{"formula": "HgZnS2", "sg": "R3m", "case": "neutral S vacancy (next to 3 Hg and 1 Zn), 28-atom cell", "xc": "r2SCAN", "mean radial shift ⟨Δr⟩ of the defect's first neighbours (negative if inward) [Å]": -0.346, "displacement d_max of the most displaced host atom [Å]": 0.652}
{"formula": "Al-In compound Al3In", "sg": "#166", "case": "neutral In antisite on the Al site, under -1.5% of biaxial strain in the (111) plane, 36-atom cell", "xc": "PBE", "mean radial shift ⟨Δr⟩ of the defect's first neighbours (negative if inward) [Å]": 0.093, "displacement d_max of the most displaced host atom [Å]": 0.170}
{"formula": "magnesium zinc oxide MgZnO2", "sg": "#156", "case": "neutral vacant O site (next to 1 Mg and 3 Zn), 32-atom cell", "xc": "PBEsol", "mean radial shift ⟨Δr⟩ of the defect's first neighbours (negative if inward) [Å]": -0.099, "displacement d_max of the most displaced host atom [Å]": 0.150}
{"formula": "Al8P3As5", "sg": "R3m", "case": "neutral Al vacancy (site 8 of 8), 48-atom cell", "xc": "PBEsol", "mean radial shift ⟨Δr⟩ of the defect's first neighbours (negative if inward) [Å]": -0.259, "displacement d_max of the most displaced host atom [Å]": 0.280}
{"formula": "indium disilicate", "sg": "#12", "case": "neutral vacant O site (site 2 of 3), 33-atom cell", "xc": "PBE", "mean radial shift ⟨Δr⟩ of the defect's first neighbours (negative if inward) [Å]": -0.336, "displacement d_max of the most displaced host atom [Å]": 0.337}
{"formula": "scandium(III) telluride", "sg": "#166", "case": "neutral vacant Te site (3-fold site), 35-atom cell", "xc": "PBE+D3(BJ)", "mean radial shift ⟨Δr⟩ of the defect's first neighbours (negative if inward) [Å]": 0.209, "displacement d_max of the most displaced host atom [Å]": 0.210}
{"formula": "Sr2AsH", "sg": "P4/mmm", "case": "neutral H vacancy, 32-atom cell", "xc": "PBEsol", "mean radial shift ⟨Δr⟩ of the defect's first neighbours (negative if inward) [Å]": 0.085, "displacement d_max of the most displaced host atom [Å]": 0.085}
{"formula": "titanium vanadium oxide Ti3VO8", "sg": "#65", "case": "neutral vacant O site (site 2 of 3), 24-atom cell", "xc": "PBEsol", "mean radial shift ⟨Δr⟩ of the defect's first neighbours (negative if inward) [Å]": 0.318, "displacement d_max of the most displaced host atom [Å]": 0.366}
{"formula": "SnGeSiN4", "sg": "Pm", "case": "neutral Sn-on-Ge antisite (site 1 of 2), 28-atom cell", "xc": "PBEsol", "mean radial shift ⟨Δr⟩ of the defect's first neighbours (negative if inward) [Å]": 0.139, "displacement d_max of the most displaced host atom [Å]": 0.242}
{"formula": "rubidium cadmium arsenide RbCd4As3", "sg": "#166", "case": "neutral Cd antisite on the As site (8-fold site), 32-atom cell", "xc": "PBEsol", "mean radial shift ⟨Δr⟩ of the defect's first neighbours (negative if inward) [Å]": -0.009, "displacement d_max of the most displaced host atom [Å]": 0.075}
{"formula": "manganese phosphide", "sg": "#62", "case": "neutral vacant Mn site, 32-atom cell", "xc": "PBEsol", "mean radial shift ⟨Δr⟩ of the defect's first neighbours (negative if inward) [Å]": -0.061, "displacement d_max of the most displaced host atom [Å]": 0.121}
{"formula": "cadmium mercury zinc sulfide CdHgZnS3", "sg": "#156", "case": "neutral Cd antisite on the Hg site, 24-atom cell", "xc": "PBE", "mean radial shift ⟨Δr⟩ of the defect's first neighbours (negative if inward) [Å]": -0.018, "displacement d_max of the most displaced host atom [Å]": 0.024}